| Formula | Case | Functional | Remark | log10(k∞/cm³ molecule⁻¹ s⁻¹) at 100 °C | log10(k∞/cm³ molecule⁻¹ s⁻¹) at 200 °C | log10(k∞/cm³ molecule⁻¹ s⁻¹) at 300 °C | log10(k∞/cm³ molecule⁻¹ s⁻¹) at 400 °C |
|---|---|---|---|---|---|---|---|
| gas-phase reaction MoF6 + SiH3NHSiH3 → Mo(N(SiH3)2)F5 + HF | second reactant: a molecular model of an imide bridge; surface modeled: silicon nitride | transition-state theory with Eckart tunneling on PBE0-D3(BJ)//ωB97X-D3(BJ) | not checked against measurements | -27.4 | -24.9 | -23.2 | -22.0 |
| gas-phase oxidative addition MoCp(CO)(NO) + HCl → MoHCpCl(CO)(NO) | - | transition-state theory with Eckart tunneling on PBE0-D3(BJ)//ωB97X-D3(BJ) (ωB97X-V for some structures) | the same calculation in ωB97M-V missed its lab check on rates; in ωB97M-V at 300 °C it's limited by collisions, so only an upper bound; overstated, as the saddle lies below the reactants; may be far slower at low pressure | -9.4 | -9.4 | -9.3 | -9.3 |
| ligand redistribution Pt(CH2CHCH2)2(g) + Al(CH3)3(g) → Pt(CH2CHCH2)(CH3)(g) + Al(CH2CHCH2)(CH3)2(g) | - | transition-state theory with Eckart tunneling on ωB97M-V//ωB97X-D3(BJ) | not checked against measurements; in ωB97M-V at 300 °C it's limited by the products' separation, so only an upper bound | -24.3 | -20.7 | -18.5 | -17.7 |
| homogeneous gas reaction RuCl2(CO)3 + H → RuCl(CO)3 + HCl (abstraction by H) | - | transition-state theory with Eckart tunneling on PW6B95-D3(BJ)//ωB97X-D3(BJ) | not checked against measurements; in ωB97M-V at 300 °C it's limited by collisions, so only an upper bound; overstated, as the saddle lies below the reactants | -8.7 | -8.6 | -8.6 | -8.5 |
| homogeneous gas reaction in which Co(CO)2(NO) oxidatively adds CH4 to afford CoH(CH3)(CO)2(NO) | - | transition-state theory with Eckart tunneling on ωB97M-V//ωB97X-D3(BJ) | this method missed its lab check on rates; spin-contaminated; may be far slower at low pressure | -31.8 | -27.9 | -25.3 | -23.4 |
| gas-phase protolysis Ir(acac)(CO)2 + H2O2 → Ir(OOH)(CO)2 + Hacac | Hacac: acetylacetone (enol), acac: acetylacetonate | transition-state theory with Eckart tunneling on PBE0-D3(BJ)//ωB97X-D3(BJ) | the same calculation in ωB97M-V missed its lab check on rates; part of the path wasn't followed, so the barrier may be higher | -22.1 | -19.2 | -18.0 | -17.3 |
| gas-phase reaction RuO4 + SiF(OH)(OSiH3)2 → RuO3(OSiF(OSiH3)2)(OH) | second reactant: a molecular model of a silanol beside a fluoride; surface modeled: silica | transition-state theory with Eckart tunneling on r²SCAN-D4//ωB97X-D3(BJ) | not checked against measurements | -29.0 | -26.2 | -24.3 | -23.0 |
| gas-phase abstraction Ir(EtCp)(cod) + OH → Ir(cyclo[C(CH2CH2)CHCHCHCH])(cod) + H2O | cod: 1,5-cyclooctadiene | transition-state theory with Eckart tunneling on PBE0-D3(BJ)//ωB97X-D3(BJ) | not checked against measurements; overstated, as the saddle lies below the reactants | -10.3 | -10.9 | -11.3 | -11.6 |
| bimolecular gas-phase addition step HI + WOCl4 → W(OH)Cl4I | - | transition-state theory with Eckart tunneling on CCSD(T)//ωB97X-D3(BJ) | not checked against measurements; may be far slower at low pressure; its basis overbinds saddles with such heavy atoms, so the barrier is probably too low | -26.7 | -24.0 | -22.2 | -20.8 |
| gas-phase reaction WF6 + cyclo[OSiH2OSiH2OSiH2OSiH2] → W(OSiH2OSiH2OSiH2OSiH2F)F5 | second reactant: a molecular model of a siloxane ring of four Si; surface modeled: silica | transition-state theory with Eckart tunneling on r²SCAN-D4//ωB97X-D3(BJ) | not checked against measurements; part of the path wasn't followed, so the barrier may be higher | -26.6 | -24.3 | -22.7 | -21.6 |
| gas-phase reaction CH3CH2OH + cyclo[OSiH2OSiH2OSiH2OSiH2] → CH3CH2OSiH2OSiH2OSiH2OSiH2OH | second reactant: a molecular model of a siloxane ring of four Si; surface modeled: silica | transition-state theory with Eckart tunneling on ωB97M-V//ωB97X-D3(BJ) | not checked against measurements | -27.7 | -25.1 | -23.3 | -22.1 |
| gas-phase ligand exchange Ru(EtCp)(dmpd) + AlH3 → RuH(EtCp) + AlH2(dmpd) | dmpd: 2,4-dimethylpentadienyl | transition-state theory with Eckart tunneling on PBE0-D3(BJ)//ωB97X-D3(BJ) | not checked against measurements; in ωB97M-V at 300 °C it's limited by the products' separation, so only an upper bound; one step's saddle wasn't found in DFT | -37.3 | -30.6 | -26.2 | -23.1 |
| gas-phase oxidative addition Ru(Me-amd)2(CO) + H2O → RuH(Me-amd)2(OH)(CO) | Me-amd: N,N'-dimethylacetamidinate | transition-state theory with Eckart tunneling on ωB97M-V//ωB97X-D3(BJ) | this method missed its lab check on rates; part of the path wasn't followed, so the barrier may be higher; may be far slower at low pressure | -26.7 | -24.0 | -22.2 | -20.8 |
| gas-phase reaction H2O + Si(NH2)(OSiH3)3 → NH3 + Si(OH)(OSiH3)3 | second reactant: a molecular model of an amino group on oxide; surface modeled: silicon oxynitride | transition-state theory with Eckart tunneling on PW6B95-D3(BJ)//ωB97X-D3(BJ) | not checked against measurements | -27.5 | -24.9 | -23.1 | -21.9 |
| the gas-phase reaction SiCl3(CH2CH2CH3) + SiH3OH → SiCl2(OSiH3)(CH2CH2CH3) + HCl | second reactant: a molecular model of a lone silanol, in its smallest model; surface modeled: silica | transition-state theory with Eckart tunneling on r²SCAN-D4//ωB97X-D3(BJ) | not checked against measurements; part of the path wasn't followed, so the barrier may be higher | -23.9 | -22.1 | -20.9 | -20.1 |
| gas-phase reaction SiCl(CH3)3 + cyclo[NHSiH2NHSiH2] → Si(CH3)3(cyclo[NSiH2NHSiH2]) + HCl | second reactant: a molecular model of a silazane ring of two Si; surface modeled: silicon nitride | transition-state theory with Eckart tunneling on r²SCAN-D4//ωB97X-D3(BJ) | not checked against measurements; a structure keeps a stray imaginary mode | -31.0 | -27.7 | -25.6 | -24.0 |